At the RPBE ΔSCF on r2SCAN+rVV10 geometries level, a surface Ta atom (bonded to 10 Ta, and to 2 C of the adsorbate; 0.1 Å above the adsorbate-free surface's top heavy atom; one of 3 alike) beside the adsorbed product of the step RuCp2 → Ru(C5H5)* + C5H5* on bare (110)-oriented tantalum surface (coverage 0.81 per nm²) (remark: its lab check passed, but had no case like this; the product may have lower forms) shows a Ta 4f7/2 binding energy (referenced to the Fermi level, calibrated to one measured line) of 22.18 eV and a Ta 4f7/2 CLS relative to the substrate component of 0.61 eV.
According to PBEsol ΔSCF on r2SCAN+rVV10 geometries, a surface Ta atom (bonded to 3 N and H, and to C and Si of the adsorbate; level with the adsorbate-free surface's top heavy atom; one of 2 alike) beside reacted SiMe3Cl (split into C2H6Si (on Ta), CH3 (on Ta) and Cl (on Ta)) on bare θ-TaN(0001), ending in Ta (coverage 1.12 per nm²) (remark: its lab check passed, but had no case like this; the surface is metastable, as it has a lower form; its calibration, in a metal, may not carry over; other products may be lower) has a Ta 4f7/2 binding energy (referenced to the Fermi level, calibrated to one measured line) of 22.68 eV.